First-principles data

crystal	case	theory	remark	jump distance [Å]	max. net displacement of a matrix atom in the diffusion jump [Å]	energy barrier for that single jump from its higher-energy side at coarser settings [eV]	hopping barrier for that one jump from its deeper minimum, using coarser settings [eV]
a-GeO2	one H2O molecule, at one cell's bottleneck, in a ring of 11 Ge and 11 O atoms, centred 2.18 Å from the nearest atom of the undisturbed glass, closest contact H to O 1.89 Å	r²SCAN+rVV10	a learned potential made the glass	2.1	0.8	0.44	0.46
a-GeS2	one Xe atom, at the bottleneck in one periodic cell, closest contact 3.29 Å between Xe of the gas and S of the glass, opening centred 1.48 Å from the nearest atom of the undisturbed structure	r²SCAN+rVV10	a learned potential made the glass; the barrier is only a lower bound for its path; the top is approximate, as no saddle converged	2.2	1.1	0.01	0.16
porous organosilicate glass (SiCOH) with two methyl groups to three Si (modelled as Si27C18O45H54)	one NO molecule, at one cell's bottleneck, centred 3.03 Å from the nearest atom of the undisturbed glass, closest contact O to H 2.99 Å	r²SCAN+rVV10	the glass is a bond-switching model; the search can miss sites where the gas takes an electron or reacts; a lower path may be missing; the top is approximate, as no saddle converged	3.7	0.2	0.01	0.02